* monoclinic ordered Hf$_{1.5}$Zr$_{0.5}$O (C2/m): MACE-MPA-0 (machine-learned potential) (remark: doubtful) energy of mixing from Zr2O and Hf2O in the Pnnm structure 2.212 meV/atom